Calculated properties

Formula & Symmetry & Case & Functional & E$_{form}$ [eV] \\
\hline
TaWMo & I4mm, #107 & V$_{\mathrm{W}}$[0], 27-atom simulation cell, with respect to the elemental phases & GGA-PBEsol & 4.14 \\